Mg4Ag2Au4InHg (P2/m, #10) was studied in rev-vdW-DF2 (remark: doubtful: it includes the strain energy of another functional's geometry), where its E_mix (ref. Mg4Ag6InHg and Mg4Au6InHg, both P2/m) equals -37.62 meV per atom.